Cs2SnSe3 (C2/m) was studied in r2SCAN+rVV10, where its root-mean-square displacement of Cs along one axis at 0 K equals 0.054 Å, its root-mean-square displacement of Sn along one axis at 0 K equals 0.043 Å and its root-mean-square displacement of Se along one axis at 0 K equals 0.056 Å.
Within r2SCAN+rVV10, InCuTeS (#24) is found to have a root-mean-square displacement of Cu along one axis at 0 K of 0.055 Å, a root-mean-square displacement of In along one axis at 0 K of 0.042 Å, a root-mean-square displacement of Te along one axis at 0 K of 0.040 Å and a root-mean-square displacement of S along one axis at 0 K of 0.052 Å.
Tb7CoI12 (R-3) was studied in r2SCAN+rVV10, where its root-mean-square displacement of Tb along one axis at 0 K equals 0.037 Å, its root-mean-square displacement of Co along one axis at 0 K equals 0.039 Å and its root-mean-square displacement of I along one axis at 0 K equals 0.046 Å.
NiLa6Ge2S14 (#143) was studied in DFT (r2SCAN), where its root-mean-square displacement of La along one axis at 0 K equals 0.037 Å, its root-mean-square displacement of Ni along one axis at 0 K equals 0.050 Å, its root-mean-square displacement of Ge along one axis at 0 K equals 0.040 Å and its root-mean-square displacement of S along one axis at 0 K equals 0.053 Å.